First-principles data

Compound & Symmetry & System & Theory & Remark & Surface energy [J/m2] \\
\hline
monoclinic BaSeS (010) surface & #9 & 9.9 Å film & PBE+D3 & doubtful: it includes the strain energy of another functional's geometry & 0.62 \\